Simulation summary

When a slab model of the monoclinic ZrO₂ (111) surface (P21/c, free-standing, 2 cation layers) (relaxed in-plane lattice parameters, as-cut surface areas, clean surfaces) is calculated with r²SCAN+rVV10 (remark: not checked against measurements; the film left that phase as it relaxed, and what it became depends on the search), the mean cation Bader charge in cation layer 1 (counted from the surface, mean of both faces) is 2.68 e.

We ran r²SCAN+rVV10 on a freestanding HfO₂ membrane with (110) faces and 6 cation layers, derived from the tetragonal P42/nmc polymorph (indexed with a = 3.6 Å, b = 3.6 Å, c = 5.2 Å, 2 × (O → 2 F) per 26 Å² surface cell on each side) (remark: not checked against measurements; it may have no barrier to the lower form; only metastable) and found that its mean cation Bader charge in cation layer 1 (counted from the surface, mean of both faces) is 2.76 e, its mean cation Bader charge in cation layer 2 (counted from the surface, mean of both faces) is 2.67 e and its mean cation Bader charge in cation layer 3 (counted from the surface, mean of both faces) is 2.67 e.